Calculated properties

cubic VC (space group Fm-3m), F interstitial (F<sub>i</sub>), ground-state site, kick-out geometry with F on the C site, F neighbors: 6 V and 4 C, matrix C shifted off-lattice, F source: HF, by-product: H<sub>2</sub>
functional: r2SCAN
remark: not checked against measurements; run without spin, though r2SCAN would give the crystal moments
heat of solution without zero-point correction: 2.71 eV
dissolution energy including zero-point vibrational energy: 2.65 eV

Nb4N3 (space group I4/mmm), Ga on Nb's site, the lowest of the inequivalent sites, rich limits set by the pure elements or spontaneous vacancies, ignoring other compounds
functional: RPBE on r2SCAN geometries
remark: not checked against measurements
solution energy of Ga under Nb-rich conditions, relative to bulk Ga: 2.46 eV
solution energy of Ga under N-rich conditions, relative to bulk Ga: 1.09 eV

single interstitial Be atom in a-ZrB<sub>2</sub>, optimized from starting points in the largest free-volume pockets, avg. over sites
functional: RPBE on r2SCAN geometries
remark: not checked against measurements; a learned potential made the glass
solution energy relative to bulk Be: -0.32 eV

hexagonal TaB<sub>2</sub> (space group P6/mmm), In interstitial (In<sub>i</sub>)
functional: RPBE on r2SCAN geometries
remark: not checked against measurements; it pushes an atom of B off its site
solution energy of In relative to bulk In: 12.27 eV

single interstitial Ru atom in a-SrTiO<sub>3</sub>, in charge state +1, E<sub>F</sub> = (E<sub>VBM</sub> + E<sub>CBM</sub>)/2, averaged over the most favourable site per cell
functional: PBEsol on r2SCAN geometries
remark: not checked against measurements; a learned potential made the glass
solution energy relative to bulk Ru: 2.08 eV
solution energy relative to a free Ru atom: -5.68 eV

TaN (space group P-62m), Pd on Ta's site, the lowest of the inequivalent sites
functional: optB86b-vdW on r2SCAN geometries
remark: not checked against measurements; may not be converged with the cell's size
heat of solution of palladium (references: bulk Pd and bulk Ta): 3.65 eV

single interstitial In atom in a-Ta<sub>39</sub>Al<sub>14</sub>N<sub>47</sub>, optimized from starting points in the largest free-volume pockets, avg. over sites
functional: PBEsol on r2SCAN geometries
remark: not checked against measurements; a learned potential made the glass
solution energy relative to bulk In: 2.43 eV

cubic AlMo<sub>3</sub> (space group Pm-3n), Y on the Mo site (YMo)
functional: r2SCAN
remark: not checked against measurements
heat of solution of yttrium (references: bulk Y and bulk Mo): 2.15 eV

hexagonal WC (space group P-6m2), Y on the W site (YW), Δμ<sub>i</sub> ≤ 0 and vacancy E<sub>f</sub> ≥ 0 as the only bounds on the rich limits, no limits from other compounds
functional: PBEsol on r2SCAN geometries
remark: not checked against measurements; may not be converged with the cell's size
solution energy of Y under W-rich conditions, relative to bulk Y: 3.98 eV
solution energy of Y under C-rich conditions, relative to bulk Y: 3.49 eV

cubic Ni<sub>3</sub>Si (space group Pm-3m), Al interstitial (Al<sub>i</sub>)
functional: PBEsol on r2SCAN geometries
remark: not checked against measurements; a lower, disordered structure isn't counted; it pushes an atom of Ni off its site
solution energy of Al relative to bulk Al: 3.04 eV

extra Co atom in phosphosilicate glass with one P to eight Si, in charge state +3, E<sub>F</sub> = (E<sub>VBM</sub> + E<sub>CBM</sub>)/2, averaged over the most favourable site per cell
functional: r2SCAN+rVV10 on r2SCAN geometries
remark: not checked against measurements; the glass is a bond-switching model; charge or spin leaves the guest in some cells; an electronic state is unsure
solution energy relative to bulk Co: 7.18 eV
solution energy relative to a free Co atom: 2.29 eV

cubic Al<sub>2</sub>Au (space group Fm-3m), La on the Au site (LaAu)
functional: RPBE on r2SCAN geometries
remark: not checked against measurements
heat of solution of lanthanum (references: bulk La and bulk Au): 3.39 eV